r²SCAN+rVV10//rev-vdW-DF2 gives CCHC(O)CHC* on Ru(0001) (remark: the same calculation in rev-vdW-DF2 missed its lab check) a formation energy (gas-phase references: CH4, H2O, H2) of 5.32 eV. DFT-HSE06 gives F_O in amorphous Ga-Zn oxide (Ga:Zn = 2:1) (O site, pre-defect bonds 1.85/2.03 Å to Ga and 2.12/2.15 Å to Zn, E_F = E_C, vs. ½F2 and ½O2) (remark: a learned potential made the glass; not checked against measurements; one site in one model) a formation energy at charge +1 of -0.48 eV. RPBE//rev-vdW-DF2 gives Ni(CH2CHCH)* on Ni/Si-terminated NiSi(111) (remark: the same calculation in rev-vdW-DF2 missed its lab check) a formation energy relative to Ni(s), CH4(g) and H2(g) of 2.66 eV. DFT-HSE06 predicts that V_O near the orthorhombic Hf0.5Zr0.5O2(100)/amorphous SiO2 interface (0.3 Å into the orthorhombic Hf0.5Zr0.5O2 from interface 2, at a site bonded to 1 Hf + 1 Si + 1 Zr, Fermi level at the VBM of orthorhombic Hf0.5Zr0.5O2, against O2 molecules) (remark: one site in one model; not checked against measurements) has a formation energy of the defect with charge q = 0 of 5.60 eV, a formation energy of the defect with charge q = -1 of 10.69 eV and a formation energy of the defect with charge q = -2 of 16.13 eV. DFT-HSE06 predicts that an interface-adjacent H interstitial in the Al2O3/GaN(0001) heterostructure (1.3 Å into the GaN from interface 1, the Ga face, (0001), of GaN against Al2O3, bonded to 1 N at charge +1, bonded to 1 Ga at charge -1, Fermi level at the VBM of GaN, against H2 molecules) (remark: one site in one model; its depth differs with its charge; not checked against measurements) has a formation energy of the defect with charge q = -1 of 4.23 eV. DFT-r2SCAN gives interstitial H near the interface of HfO2/SiO2 on Si(001) (0.2 Å into the amorphous SiO2 from interface 1, the upper (001) face of Si against SiO2, bonded to 2 Si at charge +1, bonded to 1 Si at charge -1, Fermi level at the VBM of Si, against H2 molecules) (remark: one site in one model; its depth differs with its charge; not checked against measurements) a formation energy of the defect with charge q = +1 of 0.60 eV. DFT-HSE06 gives interstitial Cl in amorphous InGaZnO4 (at a site where it rests at charge -1 as a chloride ion, with Cl bonded to In at 2.57 Å, In at 2.81 Å, In at 2.93 Å, Fermi level at the conduction band minimum, against ½Cl2) (remark: a learned potential made the glass; not checked against measurements; one site in one model; includes a lasting rearrangement of the glass) a formation energy at charge -1 of -1.11 eV. rev-vdW-DF2 gives CH3CH adsorbed on the silicon-terminated (021) face of the C49 polymorph of TiSi2 (a axis shortest, b axis longest) (remark: this method missed its lab check) a formation energy with CH4(g) and H2(g) as reference states of 1.28 eV.